Within transition-state theory on r2SCAN+rVV10 (no better than guessing on published processes), the initial uptake of bis(cyclopentadienyl)dihydridomolybdenum with no inhibitor on Si(100)-(2×1), with one H on each dimer atom versus amorphous SiO2 with 4.1 OH per nm² (precursor at 10 Pa) (remark: this method missed its lab check on sticking probabilities; first steps on ideal surfaces, not a film's selectivity; one patch of a glass that a learned potential made; the limits are for a further step that takes 1 s or no time; the slab has a lower form; this approach missed its lab check on selectivity; uptake on H-terminated Si is rough; uptake on SiO2 may be too high) is found to have a lower bound for the base-10 logarithm of the ratio of uptake rates on H-passivated Si versus SiO2 at 150 °C of -17.1, a lower bound for the base-10 logarithm of the ratio of uptake rates on H-passivated Si versus SiO2 at 250 °C of -10.0, an upper bound on log₁₀[r_uptake(H-terminated Si)/r_uptake(SiO2)] at T = 150 °C of -9.6 and an upper bound on log₁₀[r_uptake(H-terminated Si)/r_uptake(SiO2)] at T = 250 °C of -7.8.
Cl on S's site in free-standing monolayer SnS (puckered) was studied in hybrid DFT (HSE06), where its thermodynamically stable charge state with the Fermi level at mid-gap equals 1 e, its maximum stable charge state equals 1 e and its lowest stable charge state equals -1 e.
The band of the O-H stretch of OH bonded to three Mg (6 modes per cell) at the reacting site before the step O-H* + HfCl4 → O-HfCl3* + HCl on hydroxylated MgO(111), with 13.1 bridging OH per nm² (lateral cell size 0.9 nm²) was studied in rev-vdW-DF2 (remark: such values missed their lab check in r2SCAN+rVV10), where its intensity-weighted ⟨ν̃_harm⟩ equals 3778 1/cm.
Hf-substituted perovskite SrTiO3 (1 Hf on Ti sites per 4 formula units) (coherently strained (001) film, biaxial ε∥ = -1%, P1 symmetry, referred to pseudocubic axes with b ≥ a) was studied in DFT (PBEsol) (remark: not checked against measurements; functionals give different space groups; for one orientation of the dopants; the cell is polar, so this may be a frozen ferroelectric's response; omits the quantum motion that keeps real SrTiO3 non-polar; includes local shifts around the defects), where its ionic polarisation (point-charge model, formal valences) equals 10.6 μC/cm2.
The (Sn_Hf–F_O) defect complex in monoclinic HfO2 [P21/c] (lowest formation energy configuration for each q) was studied in DD-r2SCAN (remark: not checked against measurements), where its lowest eigenvalue of the elastic dipole tensor in charge state +1, with the Fermi level at the VBM (positive for lattice expansion) equals -5.7 eV, its P2 (principal elastic dipole components ordered P1 ≤ P2 ≤ P3, positive = expansive), q = +1, EF = E_VBM equals 1.1 eV and its most positive principal value of the elastic dipole tensor for charge state +1, Fermi level pinned at the VBM (positive for an expansive defect) equals 2.2 eV.
tetragonal (P42/nmc) HfO2 doped with La on 6.25% of the cation sites, with compensating vacancies on 1.56% and uncompensated vacancies on 1.56% of the O sites (stress-free, Hf30La2O62 SQS supercell, one configuration) was studied in r2SCAN+rVV10 (remark: not checked against measurements; the tetragonal cell is distorted, and is tetragonal only on average), where its bulk modulus (Voigt–Reuss–Hill average) equals 208 GPa and its GH equals 75 GPa.
Within hybrid DFT (HSE06), Pt_i in 2H-MoS2 [P63/mmc] (remark: a lower state may be missing; a further charge may be stable; this method missed its lab check) is found to have a single stable charge state of the dopant of 0.00 e.
Within RPBE//rev-vdW-DF2, adsorbed HI on Mo(110) with preadsorbed Cl at 8.9 atoms/nm² (simulation cell of 1.12 nm² in the surface plane) (remark: the same calculation in rev-vdW-DF2 missed its lab check on clean surfaces; an adsorbed state may be short-lived; it binds differently on the clean surface) is found to have a change in adsorption energy relative to the clean surface (positive = weaker binding) of 0.45 eV.
The reaction Hf(NMe2)4 → C8H23HfN4* + H* (by C-H scission; Hf(NMe2)4 = tetrakis(dimethylamido)hafnium) at a full inhibitor layer of butylphosphonic acid (bound by BuPO3H2 → PC4H10O3* + H*; 3.8 per nm²) on pristine C54-TiSi2(001) (lateral cell area: 1.57 nm²) was studied in r2SCAN+rVV10 (remark: not checked against measurements; the slab has a lower form), where its reaction energy before product desorption, relative to the separated reactants equals 0.22 eV.
Within DFT (r2SCAN), Pd at the Σ5 (210)[001] symmetric tilt grain boundary in fcc Cu (one solute atom per 0.86 nm²) (remark: not checked against measurements) is found to have a surface segregation energy from a substitutional site in bulk Cu, solute at its most stable site on either fracture surface (negative if bound) of -0.11 eV.
Within transition-state theory on r2SCAN+rVV10, the reaction [C6H13S]* + HfCp(NMe2)3 → NMe2* + [C6H13S]Hf(C5H5)(NMe2)2 (HfCp(NMe2)3 = (cyclopentadienyl)tris(dimethylamido)hafnium) at a full inhibitor layer of hexanethiol (bound by HexSH → C6H13S* + ½ H2; 6.1 per nm²), less one molecule per cell, on pristine W(110) (1.48 nm² surface unit cell, gas-phase pressure of 10 Pa) (remark: not checked against measurements; from a constrained structure, not a true saddle; the final products' energy is unknown; the reference layer relaxed to a lower form; with estimated vibrations) is found to have a log10(r_net / s⁻¹) per site at 150 °C, competing reactions neglected of -82.0, a log10(r_net / s⁻¹) per site at 250 °C, competing reactions neglected of -67.7 and a log10(r_net / s⁻¹) per site at 350 °C, competing reactions neglected of -57.9.
Within r2SCAN ΔSCF, Al_Ti in tetragonal O3SrTi [I4/mcm] (charge -1, atom: O with 1 Ti at 1.92 Å, 1 Al at 1.93 Å and 4 Sr at 2.69 to 2.77 Å, 1.9 Å from the defect) (remark: such values missed their lab check) is found to have an O 1s binding energy shift with respect to the corresponding site in the pristine bulk of -0.03 eV, an O 1s core-level shift with respect to the site-averaged pristine bulk value of -0.02 eV, an initial-state contribution to the O 1s core-level shift relative to the same site in the perfect crystal of -0.26 eV and a final-state term of the O 1s CLS (referenced to the equivalent site in the defect-free bulk) of 0.23 eV.
Within r2SCAN+rVV10, the O adatom defect in free-standing monolayer SnO (remark: not checked against measurements) is found to have a binding energy of the free neutral atom to the sheet (positive if bound) of 4.01 eV.
Hydrogen atoms inserted at random interstitial positions in tetragonal Cu-Al compound CuAl2 [I4/mcm] (2.9 for every 100 atomic sites of the perfect crystal) was studied in DFT (PBEsol), where its atomic RMSD from ideal lattice sites equals 0.08 Å, its largest principal strain against the perfect crystal at equal volume (in any cell, uncertain by up to 2 points) equals 1.1 % and its average interstitial–Al coordination number equals 2.
Within r2SCAN on HSE06 geometries, the (v_C–Cl_C) defect complex in 4H-CSi (4H polytype, charge +2, spin 1/2, on the quasi-cubic site of C and the quasi-cubic site of C, about C1 symmetry, nucleus: Si with 2 C at 2.01 to 2.04 Å and 3 Si at 2.30 to 2.65 Å, 2.65 Å from the atom with the most spin) is found to have an integrated spin magnetization in the atom's Voronoi volume of 0.104 electrons.
Within PBE0-D3(BJ)/SMD//B3LYP-D4, the aqueous cleavage of the Si-N bond of Si(NH2)3-N(SiH3)2 (a cluster model of silicon nitride) by NH2OH (by its O) (explicit solvation by 3 further H2O, 1 mol dm⁻³ etchant, by an associative mechanism) (remark: this method missed its lab check) is found to have an Int3 adduct free energy vs. free reactants (25 °C) of -0.3 kJ/mol, a ΔG(isolated reactants → Si–N cleavage TS4) at 25 °C of 64.2 kJ/mol and a relative Gibbs energy of the post-reaction complex (25 °C, separated reactants as zero) of -21.9 kJ/mol.
Within LAK on r2SCAN geometries, an O atom (bonded to 1 In and 2 Ga; 3.79 Å from the defect) at an O vacancy holding two H (charge 0; as two H on metals; the missing O was bonded to 1 In and 3 Zn; nearest metals Zn at 1.9 Å, In at 2.0 Å, Zn at 2.1 Å, Zn at 2.9 Å and Zn at 3.1 Å) in a-InGaZnO4 at a low density of 4.75 g/cm³ (remark: such values missed their lab check; a learned potential made the glass) is found to have a ¹⁷O quadrupole coupling C_Q (eQV_zz/h) of 4.56 MHz.
The reaction F(g) → F(surface) on bare InP(110) following fluorine adsorption, 4.1 × 10¹⁴ cm⁻² F added (lateral cell area of 1.47 nm²) was studied in rev-vdW-DF2//r2SCAN+rVV10 (remark: r2SCAN+rVV10 missed its lab check on metals; a rebuilt layer, which a real surface needn't reach), where its mean energy change of the reaction on going from zero to this coverage equals -4.45 eV.
Tricarbonyl(trimethylenemethane)ruthenium adsorbed on a full inhibitor layer of butylphosphonic acid (bound by BuPO3H2 → PC4H10O3* + ½ H2; 5.7 per nm²) on pristine Ru(0001) (lateral cell area: 1.57 nm²) was studied in rev-vdW-DF2//r2SCAN+rVV10 (remark: not checked against measurements; the reference layer relaxed to a lower form), where its adsorption energy for molecular (undissociated) adsorption, negative if favorable equals -0.33 eV.
A free-standing 1.17 nm thick (001) film of TaAs [I41md] (8 atomic layers, unlike faces with the top one Ta-terminated, 300 K, current along the less conductive in-plane <100> axis) was studied in DFT (r2SCAN) (remark: not checked against measurements; a lower magnetic state may have been missed; magnetic here, unlike the bulk, perhaps spuriously), where its Sharvin conductance per unit width equals 3.52 G₀/nm, its conductance per unit cross-section in the ballistic limit equals 0.233 ×10¹⁵ S/m², its conductance per unit cross section relative to bulk in the ballistic limit equals 5.71, its ratio of electrical conductivity to that of the bulk for a common constant relaxation time equals 3.74 and its ratio of majority-spin to total ballistic conductance equals 55 %.
the gas-phase reaction MoO2(acac)2 → MoO2(CH3C(O)CHC(CH2)O) + Hacac (Hacac: acetylacetone (enol), acac: acetylacetonate) was studied in CCSD(T)//PBE0-D3(BJ) (remark: not checked against measurements), where its heat of reaction, ΔH, at 298 K equals 200.1 kJ/mol.
the gas-phase dissociative ionization e⁻ + Zn(OiPr) → Zn + OiPr⁺ (rearranged) + 2 e⁻ was studied in ωB97M-V//ωB97X-D3(BJ) (remark: not checked against measurements), where its thermochemical onset at 0 K equals 6.76 eV.
dissociative electron capture by gaseous GeOCl to give GeCl⁻ and atomic oxygen was studied in ωB97M-V//ωB97X-D3(BJ) (remark: not checked against measurements), where its thermochemical onset at 0 K equals 2.71 eV.
Within optB88-vdW//rev-vdW-DF2, the TaN(10-11) surface reaction TaNI2* → TaNI* + I* (ε phase, N-terminated slab) (remark: the same calculation in rev-vdW-DF2 missed its lab check; an earlier saddle may be higher) is found to have a forward barrier Ea,fwd, referenced to the adsorbed reactant of 0.09 eV.
The reaction O-H* + HfCl4 → O-HfCl3* + HCl at a full inhibitor layer of butanethiol (bound by BuSH + OH* → C4H9S* + H2O; 3.1 per nm²) on a-Ta2O5 slab with 4.7 surface OH per nm² (1.27 nm² surface unit cell, gas-phase pressure of 10 Pa) was studied in transition-state theory on ωB97M-V//r2SCAN+rVV10 (remark: not checked against measurements; an unconfirmed saddle; one patch of a glass that a learned potential made; the slab has a lower form; with estimated vibrations), where its Arrhenius activation energy at 250 °C, relative to the adsorbed state equals 1.01 eV, its lg(k/s⁻¹) for the reaction starting from the adsorbed state, 250 °C equals 3.4 and its log10 of the reaction probability per surface collision at 250 °C equals 0.0.
Within CCSD(T)//PBE0-D3(BJ), the gas-phase reaction CH3C(CH2)NC(CH3)NCCH2 → CH3C(CH2)NCCH2 + CH2CNH (remark: the same calculation in ωB97M-V missed its lab check on main-group barriers) is found to have an Eyring activation enthalpy at 298 K (single step) of 234.8 kJ/mol.
the gas-phase dissociative electron attachment e⁻ + InBr2I → InBrI⁻ + Br was studied in B2GP-PLYP-D3(BJ)//ωB97X-D3(BJ) (remark: not checked against measurements), where its thermochemical onset at 0 K equals -0.20 eV.
Within PBE0-D3(BJ) on r2SCAN+rVV10 geometries, the reaction Si-O + HF → Si-F + H-O of one molecule with one Si-O bond in OSG network (SiCOH) of composition Si27C18O45H54 with 1.5 silicon atoms per CH3 group (one representative site, d(Si–O) = 1.61 Å, ∠Si–O–Si = 145°, attacked Si bound to 4 O, leaving O to 2 Si) (remark: barely checked against measurements; the glass is a bond-switching model; probably about 0.2 eV too low, to judge by coupled cluster on molecules; the highest of 2 saddles) is found to have a reaction barrier measured from the free molecule and the empty glass of 1.04 eV and an energy barrier relative to the most stable pre-reaction complex at the bond of 1.46 eV.
gas-phase dissociative attachment (e + Ti(NH2)3 → NH2 + Ti(NH2)2⁻) was studied in r2SCAN-D4//ωB97X-D3(BJ) (remark: not checked against measurements), where its thermochemical onset at 0 K equals 3.74 eV.
nitrogen vacancy (V_N) in the vicinity of the Si2N2O/Si(001) interface (distance to interface 2 = 0.7 Å, in a-Si2N2O, Si coordination number 3) was studied in hybrid DFT (HSE06) (remark: one site in one model; the defect moves or rebonds away from this site), where its net spin magnetic moment in charge state -1 equals 0.00 μ_B and its minimum Si–Si distance across the vacancy (q = -1) equals 3.04 Å.
an isolated pair of neutral Xe and Re atoms (lowest electronic state found, spin-unrestricted) was studied in scalar-relativistic r2SCAN, where its spin-squared expectation value ⟨S²⟩ at 0.9 Å equals 0.76, its spin-squared expectation value ⟨S²⟩ at 1 Å equals 0.76, its spin-squared expectation value ⟨S²⟩ at 1.1 Å equals 0.76, its spin-squared expectation value ⟨S²⟩ at 1.2 Å equals 3.76, its spin-squared expectation value ⟨S²⟩ at 1.3 Å equals 3.76 and its spin-squared expectation value ⟨S²⟩ at 1.4 Å equals 3.76.
The (Fe_i–Ge_Si) defect complex in diamond cubic Si (charge +1, spin 3/2, about Cs symmetry, nucleus: Si with 3 Si at 2.35 Å and 1 Ge at 2.39 Å, 4.62 Å from the atom with the most spin) was studied in hybrid DFT (HSE06), where its integrated spin magnetization in the atom's Voronoi volume equals 0.006 electrons, its s-projected spin magnetization within the atom's PAW sphere equals 0.001 electrons and its l = 1 component of the spin population in the atom's PAW sphere equals 0.003 electrons.